## rutile TiO2, point defect Cu_{Ti}, charge -2, spin 1/2, about C2h symmetry, nucleus: Ti with 6 O at 1.85 to 2.12 Å, 3.44 Å from the atom with the most spin, mean of 2 alike
PBEsol on HSE06 geometries results
remark: hardly checked against measurements for such a metal
isotropic ⁴⁷Ti hyperfine coupling a: -1.30 MHz
axial ⁴⁷Ti hyperfine coupling b (A∥ = a + 2b): -0.48 MHz